Within r2SCAN on HSE06 geometries, the C_N–Ga_Al center in w-AlN (charge 0, spin 1/2, about C1 symmetry, nucleus: N with 4 Al at 1.89 to 1.91 Å, 3.02 Å from the atom with the most spin) (remark: in a test radical the isotropic part was over 25% off the all-electron value) is found to have a ¹⁴N isotropic hyperfine coupling constant of 5.10 MHz and a ¹⁴N anisotropic hyperfine constant b (A∥ = a + 2b) of 2.41 MHz.